We ran optB88-vdW//r2SCAN+rVV10 on the reaction HfCl4 → HfCl3* + Cl* at a full inhibitor layer of pyridine (bound by pyridine → C5H4N* + ½ H2; 4.5 per nm²), less one molecule per cell, on clean (100)-oriented TiN surface (surface cell area 1.78 nm²) (remark: not checked against measurements; an unconfirmed saddle; other bonds change too) and found that its transition-state energy relative to the separated reactants is -0.18 eV, its ΔE‡ (from the adsorbed state) is 0.81 eV and its shift of the transition-state energy by the inhibitor, inhibited less uninhibited surface, each at its best site is 1.66 eV.

We ran rev-vdW-DF2 on Zn-for-Sn substitution in a freestanding 1T-phase SnS2 monolayer (remark: not checked against measurements) and found that its formation energy when neutral (from hcp Zn and α-Sn) is 1.33 eV.

We ran r²SCAN on an In atom (bonded to 6 O; 3.75 Å from the defect) at interstitial H (charge -1; as H on metal; nearest metals Zn at 1.7 Å, In at 1.9 Å, Zn at 3.0 Å, Ga at 3.3 Å and Ga at 3.5 Å) in amorphous InGaZnO4 of low density (5.53 g/cm³) (remark: such values missed their lab check, which had only other elements; a learned potential made the glass; usually not the lowest form at this charge) and found that its indium-115 quadrupolar coupling C_Q is 183 MHz and its EFG asymmetry parameter η is 0.58.

We ran HSE06 on F on O's site next to P on Si's site in alpha-quartz SiO2 [P3221] (charge -1, spin 1/2, about C1 symmetry, nucleus: F with 1 Si at 1.69 Å, part of the defect, 2.64 Å from the atom with the most spin) (remark: this charge is never the stable one) and found that its spin-up minus spin-down electron count in the atom's Voronoi cell is 0.042 electrons, its site-projected net spin of s character (PAW sphere) is 0.002 electrons and its p contribution to the site's PAW-sphere spin magnetisation is 0.025 electrons.

We ran r²SCAN on Re at the Σ11 (332)[1-10] symmetric tilt grain boundary in bcc Mo (substituting on the most open Mo site, one solute atom per 0.93 nm²) (remark: this method missed its lab check) and found that its segregation energy ΔE_seg from a bulk Mo substitutional site (negative if bound) is 0.02 eV.

When the decomposition step of surface-bound cyclic CH2CH2CH2CH2CH2CH2 to cyclic CH2CH2CH2CH2CH2CH plus adsorbed H on Rh(211) is calculated with RPBE//rev-vdW-DF2 (remark: the reactant is unbound in this method, so this means little), the energy barrier for the surface reaction from the adsorbed initial state is 0.50 eV.

When Ni(PF3)4* → Ni(PF3)3* + PF3* on the Al/Ni-terminated NiAl(110) surface with 12.2 preadsorbed Al atoms/nm² (supercell area of 1.64 nm²) is calculated with RPBE//rev-vdW-DF2, the Ea,app (from the gas-phase reactant) is 1.81 eV and the ETS(covered) − ETS(clean), both relative to the gas phase is 0.15 eV.

We ran LDA on polar orthorhombic (Pca21) Hf0.5Zr0.5O2 with Be on 3.12% of the cation sites and compensating vacancies on 1.56% of the O sites ((001) film at -2% biaxial strain, one quasi-random Zr16Hf15BeO63 cell, single domain, axis 1 the long one and 3 along the polarization as counted from fluorite) (remark: not checked against measurements) and found that its second-order elastic constant C11 is 424 GPa, its second-order elastic constant C22 is 374 GPa, its second-order elastic constant C33 is 392 GPa, its second-order elastic constant C23 is 131 GPa, its second-order elastic constant C13 is 130 GPa and its second-order elastic constant C12 is 184 GPa.